First-principles data

compound	space group	system	functional	remark	result
Hf0.5Zr0.5O2 in the tetragonal P42/nmc phase with 6.25% cerium substitution on the cation sublattice	-	lattice-matched to the polar phase's (111) plane under -1% biaxial strain, own minimum-energy orientation, cation disorder from a single Hf15Zr15Ce2O64 SQS	DFT-LDA	not checked against measurements	min(apc, bpc, cpc) 5.026 Å; intermediate axis length of the pseudocubic unit cell 5.034 Å; longest pseudocubic lattice parameter 5.125 Å
ZrO2 in the tetragonal P42/nmc phase with 6.25% cerium substitution on the cation sublattice	-	lattice-matched to the polar phase's (001) plane under -3% biaxial strain, own minimum-energy orientation, cation disorder from a single Zr30Ce2O64 SQS	r2SCAN meta-GGA	the same calculation in r2SCAN+rVV10 missed its lab check	film energy relative to the polar orthorhombic phase (Pca2_1) film -17.1 meV per formula unit
α-cristobalite SiO2(101) with 4.9 single silanols per nm²	-	reaction O-H* + Hf(NEtMe)4 → O-Hf(NEtMe)3* + HNEtMe (first ligand exchange), 1.63 nm² cell	RPBE//r²SCAN+rVV10	not checked against measurements	energy of adsorption before reaction, with negative values for bound states 0.51 eV; reaction energy for the lowest-energy site found, between separated reactants and separated products -0.69 eV
Ru	#194	jump of one host Ru atom into a neighboring Ru vacancy, hop length 2.64 Å, hop vector (0.33, 0.67, 0.5) in units of the lattice vectors a, b, c	r²SCAN + a wind-force scattering model	this method missed its lab check; its sign is often wrong in transition metals	wind effective valence times resistivity, K, with the current parallel to the atomic jump (negative sign for a wind force along the electron flow) 158 μΩ cm; wind effective valence multiplied by resistivity, K, for current flow parallel to c (negative sign for a wind force along the electron flow) 192 μΩ cm; electron-wind coefficient K, wind effective charge times resistivity, for current perpendicular to c (negative for a force along the electron flow) 94 μΩ cm
InGaZnO4	#10	tantalum incorporated on the gallium sublattice (TaGa), ordered cation distribution, stable (not metastable) configuration for each charge state	HSE06 hybrid DFT	not checked against measurements	ΔEf (q = +2, EF = E_VBM) at a hydrostatic volume change ΔV/V0 = -1.5% 205 meV; ΔEf (q = +2, EF = E_VBM) at a hydrostatic volume change ΔV/V0 = +1.5% -197 meV; strain-induced shift in formation energy under -2% in-plane biaxial strain on (001), q = +2, EF = E_VBM -170 meV; strain-induced shift in formation energy under +2% in-plane biaxial strain on (001), q = +2, EF = E_VBM 183 meV; formation energy relative to the unstrained crystal at -1% strain under [100] uniaxial stress, charge +2, Fermi energy at the valence band edge -15 meV; formation energy relative to the unstrained crystal at +1% strain under [100] uniaxial stress, charge +2, Fermi energy at the valence band edge 12 meV
gaseous GeMe3(SiH3)	-	name: trimethyl(silyl)germane	ωB97X-D3(BJ)	-	Hirshfeld partial charge on germanium 0.30 e; stockholder (Hirshfeld) charge on each methyl ligand -0.08 e; silyl Hirshfeld charge -0.05 e
bare W(110)	-	HfCl4 adsorbed on a full inhibitor layer of trichloro(propyl)silane (bound by Si(nPr)Cl3 → SiC3H7* + 3 Cl*; 1.3 per nm²), 1.48 nm² cell, gas at 10 Pa	transition-state theory on rev-vdW-DF2//r²SCAN+rVV10	not checked against measurements; with estimated vibrations	base-10 logarithm of the equilibrium fractional coverage of the intact adsorbate at 250 °C, without reactions -6.5
a-Ta2O5 (4.7 OH/nm²)	-	reaction Ru(PhEt)(Et-chd) → RuC8H12* + C8H10* (Ru(PhEt)(Et-chd) = (1-ethyl-1,4-cyclohexadiene)(ethylbenzene)ruthenium), at a gas pressure of 10 Pa, in a 1.27 nm² simulation cell	transition-state theory on rev-vdW-DF2//r²SCAN+rVV10	this method missed its lab check on sticking probabilities; a by-product's leaving isn't counted; a lower path may exist; crowded by its periodic images; one patch of a glass that a learned potential made; the product can fall back, so it assumes a further step that takes 1 s; the saddle may be that of another motion; the slab has a lower form; with estimated vibrations	log10 of the net rate per site in s⁻¹ at 150 °C, for this reaction in the absence of competing ones -16.3; log10 of the net rate per site in s⁻¹ at 250 °C, for this reaction in the absence of competing ones -16.2; log10 of the net rate per site in s⁻¹ at 350 °C, for this reaction in the absence of competing ones -16.1; log10 of the net rate per site in s⁻¹ at 450 °C, for this reaction in the absence of competing ones -16.1